Simulation summary

PET-OMat-S (machine-learned potential) predicts that Cd₅S₂Se₃ (I4/mmm, #139) (-1.2% uniaxial strain along [001]) has a volume of 22.5 Å³ per atom.
SCAN predicts that Ta₂HfGe₃C₆ (P3m1, #156) (remark: doubtful: it includes the strain energy of another functional's geometry) has a formation energy of 0.23 eV per atom.
PET-OMat-S (machine-learned potential) predicts that TiZr3Pt4 (Pmmm) has a formation energy of -0.91 eV per atom.
r2SCAN meta-GGA predicts that H₆VO₃F₃ (R3m, #160) has a largest spin moment on one atom of 1.547 μB.
HSE06 hybrid DFT predicts that ScNi2Pt2Au (Imm2) (+1.6% biaxial strain in the (001) plane) has a density of states within about 0.2 eV of the Fermi level of 0.433 states/eV per atom, an energy relative to the unstrained cell of 6.614 meV/atom and a mean in-plane stress, positive in tension of 4.343 GPa.
DFT (PBEsol) predicts that Mg2FePtO6 (R-3) has a density of states within about 0.2 eV of the Fermi level of 0.358 states/eV per atom, a spin polarisation near the Fermi level of -95.18 % and a largest spin moment on one atom of 1.550 μB.
DFT (PBEsol) predicts that Cr₂PdTe₆ (P3̄1m, #162) (at 2 GPa) has a density of states within about 0.2 eV of the Fermi level of 0.423 states/eV per atom, a spin polarisation near the Fermi level of 37.40 %, a largest spin moment on one atom of 2.602 μB, a magnetocrystalline anisotropy (positive for an easy axis) of -0.072 meV/atom, a magnetocrystalline anisotropy per volume (positive for an easy axis) of -0.491 MJ/m³ and an orbital moment of the most magnetic element of 0.016 μB.
PET-OMat-S (machine-learned potential) gives GdAlH₆ (R3̄m, #166) an elastic constant C44 of 32.05 GPa, a Poisson's ratio (Hill average) of 0.214, a longitudinal speed of sound in a polycrystal of 5.382 km/s, a transverse speed of sound in a polycrystal of 3.247 km/s and an elastic Debye temperature of 518.9 K.